[hybrid DFT (HSE06)] α-quartz SiO2 (space group P3221), As on Si's site next to Mg on Si's site, in its lowest form at each charge (remark: the supercell may bias an open shell's anisotropy; not checked against measurements): change in defect formation energy at -1.5% volumetric strain under hydrostatic deformation, charge state 0 = 66 meV, change in defect formation energy at +1.5% volumetric strain under hydrostatic deformation, charge state 0 = -63 meV, change in defect formation energy at -2% biaxial strain in the (001) plane for charge state 0 = 216 meV, change in defect formation energy at +2% biaxial strain in the (001) plane for charge state 0 = -228 meV, change in defect formation energy at -1% strain under uniaxial stress along [100] for charge state 0, most favorable orientation = -11 meV, change in defect formation energy at +1% strain under uniaxial stress along [100] for charge state 0, most favorable orientation = -103 meV
[PBEsol ΔSCF on r2SCAN+rVV10 geometries] clean Pt(111) surface, surface Pt atom (bonded to 9 Pt, and to I of the adsorbate; level with the adsorbate-free surface's top heavy atom; one of 6 alike) beside reacted SiH2I2 (split into SiH (on Pt), H (on Pt) and 2 × I (on Pt)), coverage 0.94 per nm² (remark: its lab check passed, but had no case like this; other products may be lower): Pt 4f7/2 BE (vs. E_F, one-point calibration to experiment) = 70.97 eV, E_B(Pt 4f7/2) − E_B(substrate Pt 4f7/2) = -0.09 eV
[r2SCAN ΔSCF] wurtzite aluminum nitride (space group P63mc), carbon dopant on a nitrogen site next to a hafnium dopant on an aluminum site, charge 0, atom: C with 3 Al at 1.92 Å and 1 Hf at 2.03 Å, part of the defect (remark: such values missed their lab check): C 1s binding energy minus that of carbon substituting for nitrogen in charge state -1 = 0.99 eV, initial-state C 1s binding-energy shift with respect to the C_N defect with charge -1 = 1.11 eV, final-state contribution to the C 1s core-level shift relative to C on the N site in charge state -1 = -0.12 eV
[DFT (PBEsol)] individual Mo adatom at the Ti(0001) B-step with triangular microfacets (remark: the same calculation in r2SCAN+rVV10 missed its lab check on metal adatoms; the adatom is metastable, as it's lower once it enters or rearranges the surface; the program warned about an electronic state): E_ads at the step foot (vs. free atom, negative = bound) = -6.607 eV
[r2SCAN molecular dynamics] clean Co(0001) surface, recoil ejection of Co from the surface, kick 50° from the outward normal at a random open azimuth to the Co atom, which has 9 Co-Co bonds to the surface and is outermost, 0.63 nm² cell at 0 K, one trajectory after a recoil of 8.514 eV: restoring force on Co at 15.34 fs = -0.18 eV/Å, restoring force on Co at 31.28 fs = -1.47 eV/Å, restoring force on Co at 43.98 fs = 0.87 eV/Å, restoring force on Co at 57.28 fs = 1.87 eV/Å, restoring force on Co at 74.25 fs = 1.92 eV/Å, restoring force on Co at 93.28 fs = 1.56 eV/Å
[RPBE//r2SCAN+rVV10] chlorinated monoclinic HfO2(-111), with 9.2 Cl per nm², reaction Hf(NH2)2* + Cl* + NH3(g) → Hf(NH2)3* + HCl(g) at a top Hf atom (originally bonded to 4 O and 3 Cl), 1.31 nm² cell (remark: not checked against measurements; includes the strain of a crowded layer; may include a rearrangement of the surface): ΔE_rxn for the ligand-uptake step = 0.61 eV
[r2SCAN+rVV10] amorphous GeSe2, one He atom, at one cell's lowest site, centred 3.35 Å from the nearest atom of the undisturbed glass, closest contact He to Se 3.37 Å (remark: not checked against measurements; a learned potential made the glass): incorporation energy relative to the isolated gas species (negative if bound) = -0.02 eV, zero-point energy correction to the solution energy = 0.02 eV
[RPBE] C diffusion along the coincidence interface of Mo(110) with Si-terminated 3C-SiC(111), matched at 6:5 surface cells, rotated by 19.5°, SiC strained by 2.3% and 0.2% (remark: the same calculation in r2SCAN missed its lab check; an idealized interface): energy difference between substitutional C and the most stable state of C there = 0.90 eV, relative energy of interstitial C, referenced to the most stable C state there = 0.00 eV
[optB88-vdW//rev-vdW-DF2] reaction Al(acac)Cl* → Al(acac)* + Cl* on Al-terminated Ni2Al3(10-11), acac: acetylacetonate (remark: this method puts whole depositions too far uphill): energy of reaction with all species adsorbed separately = 0.24 eV
[DFT (r2SCAN)] amorphous In-Zn mixed oxide with a molar In-to-Zn ratio of 1:2, O atom (bonded to 1 In and 4 Zn; 2.72 Å from the defect) at an O vacancy (charge 0; the missing O was bonded to 3 Zn; nearest metals Zn at 1.5 Å, Zn at 1.7 Å, Zn at 1.7 Å, Zn at 2.9 Å and Zn at 3.2 Å) (remark: such values missed their lab check; a learned potential made the glass): ¹⁷O quadrupole coupling C_Q (eQV_zz/h) = -1.04 MHz, quadrupolar asymmetry = 0.77
[LAK on r2SCAN geometries] amorphous Ga-Zn mixed oxide with a molar Ga-to-Zn ratio of 5:1, Ga atom (bonded to 4 O; 2.93 Å from the defect) at an O vacancy holding one H (charge -1; as H on metal; the missing O was bonded to 3 Ga; nearest metals Ga at 1.9 Å, Ga at 2.0 Å, Ga at 2.5 Å, Ga at 2.9 Å and Zn at 3.0 Å) (remark: such values missed their lab check; a learned potential made the glass; metals trap two of the electrons; includes a lasting rearrangement of the glass): ⁷¹Ga QCC (C_Q) = 11.6 MHz
[rev-vdW-DF2] Ti_4 on single-layer WS2, lowest form found, unreacted with the surface (remark: the same calculation in r2SCAN+rVV10 missed its lab check; the intact adatom is only metastable): −E_form per atom of the adsorbed cluster, relative to isolated adatoms (positive = stable) = 1.48 eV